Computed values

DFT-PBEsol predicts that MgZrAuAg intermetallic [F-43m, No. 216] has a ΔHf of -0.4 eV per atom.
HSE03 gives Li2YAlO4 (lithium yttrium aluminum oxide) [I-42m, No. 121] a calculated bandgap energy of 6.6 eV.
PET-OMAD-S (machine-learned potential) gives Y2In2GaN5 [R-3m] a ΔHf of -0.7 eV per atom.
DFT-r2SCAN predicts that chalcopyrite-type BeSiP2 has a Voigt–Reuss–Hill shear modulus of 76.71 GPa, an isotropic Young's modulus in the Voigt–Reuss–Hill (VRH) scheme of 183.2 GPa, a second-order elastic constant C11 of 175.7 GPa, a second-order elastic constant C12 of 59.57 GPa, a second-order elastic constant C13 of 62.15 GPa and a second-order elastic constant C33 of 180.5 GPa.
LAK gives ZrRu2Si2 (zirconium ruthenium silicide) [I4/mmm, No. 139] (remark: doubtful: it includes the strain energy of another functional's geometry) a ΔHf of -0.8 eV per atom.
MACE-MPA-0 (machine-learned potential) gives MgZn5GeO8 [Immm, No. 71] a Voigt–Reuss–Hill shear modulus of 56.30 GPa, an isotropic Young's modulus in the Voigt–Reuss–Hill (VRH) scheme of 149.5 GPa, a largest normal-mode wavenumber at the simulation cell's Brillouin-zone center of 551.2 cm⁻¹, a ΔH_mix relative to Mg6GeO8 (Fm-3m) and Zn6GeO8 (Fm-3m) of -0.763 meV atom⁻¹, a polycrystalline Poisson's ratio ν (Hill average) of 0.328 and a polycrystalline longitudinal sound velocity of 6.197 km s⁻¹.
DFT-HSE06 gives Cd3S2Se [Immm, No. 71] a ΔHf of -0.6 eV per atom.
DFT-PBEsol predicts that Rb3ClBr2 [P-3m1] has a volume of 38 A^3/atom.
DFT (LDA) gives AuHg2InTe4 (gold mercury indium telluride) [I-42m, No. 121] a volume of 33 A^3/atom.
DFT-PBEsol gives Ga2AlNP2 [P3m1, No. 156] (+2% biaxial strain in the (0001) plane) (remark: without LO-TO splitting) a highest-frequency Γ mode without LO–TO splitting of 673 cm⁻¹.
DFT-r2SCAN predicts that delafossite PdCoO2 [R-3m, No. 166] (+1.5% uniaxial strain along [0001]) has a σ (uniaxial, tension positive) of 7.470 GPa.
DFT (LDA) predicts that Sc3C2 [P-3m1] (at 15 GPa) has a volume of 13 A^3/atom.
PBEsol+SOC gives HfMnCu3Zn intermetallic [R3m, No. 160] (remark: not the ground state; doubtful: it includes the strain energy of another functional's geometry) a ΔH_mix relative to HfCu4Zn (F-43m) and HfMn4Zn (F-43m) of 147.0 meV atom⁻¹.
DFT-PBEsol predicts that W2TaMo3 [P2/m] has a ΔHf of -0.1 eV per atom.
DFT-r2SCAN predicts that TaMoAsP [Imm2, No. 44] has a ΔHf of -0.6 eV per atom.
WC predicts that MgTiPtZn intermetallic [F-43m, No. 216] has a ΔHf of -0.6 eV per atom.